Calculated properties

Ni3Y2P4 (space group P-4m2) by PET-OMat-S (machine-learned potential) => elastic constant C44 95.66 GPa, Poisson's ratio (Hill average) 0.243, longitudinal speed of sound in a polycrystal 6.418 km/s, transverse speed of sound in a polycrystal 3.739 km/s, elastic Debye temperature 498.2 K
half-Heusler BiCoHf by r2SCAN meta-GGA => elastic constant C44 60.68 GPa, Poisson's ratio (Hill average) 0.274, longitudinal speed of sound in a polycrystal 4.283 km/s, transverse speed of sound in a polycrystal 2.390 km/s, elastic Debye temperature 295.3 K